- SrSiO3 (Pm-3m), -1.5% biaxial strain in the (001) plane: PET-OMAD-S (machine-learned potential) strain energy 5.002 meV/atom, average in-plane stress (σxx + σyy)/2 (tensile > 0) -5.568 GPa
- Ta5AlC2 (P-6m2): WC near-Fermi-level density of states (DOS, window half-width ≈ 0.2 eV) 0.560 states/eV per atom
- Na3AuS2 (R32): HSE12s calculated energy band gap 2.81 eV
- TlGaF6 (R-3), +3% biaxial strain in the (0001) plane: HSE calculated energy band gap 4.85 eV